crystal; space group; theory; theoretical VBM–CBM gap [eV]
Li2Ni2Ga2Si; R-3m; DFT-PBEsol; 0.00